DFT results

Formula  Functional  Cell length a [Å]  Lattice parameter b [Å]  Lattice constant c [Å]  Lattice angle β [degrees]
α-LiZnPO₄  r²SCAN0  17.166  9.692  17.017  111.01